Calculated properties

With r2SCAN-D4//ωB97X-D3(BJ), we obtain for gas-phase ligand exchange between TiH3Br and BH3 to form TiH4 and BH2Br (remark: not checked against measurements) a 298 K reaction enthalpy of 128.2 kJ/mol.

With DFT-r2SCAN, we obtain for an O atom (bonded to 1 Ga and 3 Zn; 2.94 Å from the defect) at interstitial H (charge -1; as H on metal; nearest metals Ga at 1.6 Å, Ga at 2.7 Å, Zn at 3.0 Å, Zn at 3.0 Å and Ga at 3.1 Å) in amorphous ternary oxide containing gallium and zinc in a mole ratio of 2 to 1 (remark: such values missed their lab check; a learned potential made the glass; usually not the lowest form at this charge) a ¹⁷O quadrupole coupling C_Q (eQV_zz/h) of 2.69 MHz and a quadrupole asymmetry parameter η of 0.63.

With RPBE//r2SCAN+rVV10, we obtain for the etch step (*CH2)(*O)2SiF + CH3F(g) → (*CH2)(*O)SiF2 + *OCH3 (CH3F breaking the Si-O back bond; CH2 in place of one of the site's O neighbours) on α-cristobalite SiO2(101) slab terminated by 4.9 single Si–OH groups per nm² of surface (lateral cell size: 1.63 nm²) (remark: r2SCAN+rVV10 missed its lab check on barriers; a lower path may exist) an activation barrier relative to the adsorbed reactants of 3.69 eV, a saddle-point energy relative to the separated-reactant asymptote of 3.63 eV and a reverse barrier height of 1.97 eV.

With r2SCAN+rVV10, we obtain for Cs adatom on free-standing O-doped 1H-MoSe2 monolayer (one upper-face Se replaced by O) (at the transition state for crossing the sheet) a shortest Cs-Se distance of 2.88 Å and an energy cost of deforming the sheet of 7.39 eV.

Calculations on zinc-doped zinc blende BeO, 16.7 at.% on the cation sublattice (fully relaxed Be40Zn8O48 supercell, one special quasi-random structure) with DFT (LDA) (remark: not checked against measurements) yield a unit-cell edge length a of 3.884 Å.

With HSE06 on r2SCAN geometries, we obtain for an In atom (bonded to 4 O and 1 H; to 5 O without the defect; 2.03 Å from the defect) at an O vacancy holding two H (charge +2; as one H on metal and a hydroxyl; the missing O was bonded to 2 In and 1 Zn; nearest metals Zn at 1.9 Å, In at 2.0 Å, In at 2.0 Å, In at 3.2 Å and Zn at 3.9 Å) in amorphous In-Zn oxide (In:Zn = 1:2) (remark: such values missed their lab check, which had only other elements; a learned potential made the glass) a nuclear quadrupole interaction constant C_Q(¹¹⁵In) of -170 MHz.

Calculations on the etch step *SnF2 + *O + HF(g) + HF(g) → *SnF2-F + *O-H + HF(g) (HF splitting its H-F bond over SnF2 and O, with a second HF as the proton's relay) on fluorinated r-SnO2(110) with 4.7 terminal F and 4.7 μ-F per nm² (site Sn initially bonded to O at 2.02, 2.02, 2.03, 2.03 Å and F at 2.08, 2.08 Å, 1.29 nm² cell) with r2SCAN+rVV10 (remark: sensitive to the slab's thickness) yield a highest occupied orbital energy ε_HOMO of the slab relative to E_vac (post-step, any volatile product removed) of -10.05 eV, an E_LUMO − E_vac of the slab (after the step, any gaseous product desorbed) of -7.92 eV and a Δμ⊥ per cell (outward positive, post-step minus pre-step surface, any gas product gone) of -0.08 e Å.

Calculations on interstitial H near the interface of Hf0.5Zr0.5O2/SiO2 on Si(001) (1.7 Å into the amorphous SiO2 from interface 2, the first interface of SiO2 with Hf0.5Zr0.5O2, bonded to 1 O at charge +1, bonded to 2 Hf at charge -1) with HISS (remark: one site in one model; its depth differs with its charge; the same calculation in HSE06 missed its lab check) yield an effective correlation energy U_eff at charge state 0 of -4.57 eV.